Simulation summary

According to r²SCAN+rVV10, the (101) surface of Fe1 Zr2 (No. 140) (d_slab = 10.4 Å) (remark: doubtful: it includes the strain energy of another functional's geometry) has an E_surf of 2.15 J m⁻².
At the DFT-PBE level, the (11-20) surface of Au1 Cu1 Sn2 (No. 164) (d_slab = 4.2 Å) shows an E_surf of 0.75 J m⁻².